With GW (G0W0@PBE), we obtain for CsInBr2 (C2/c) a calculated band gap of 3.90 eV.

Calculations on AlCo3Rh3Ta (Amm2, orthorhombic) with SOGGA11 yield a calculated band gap of 0.00 eV.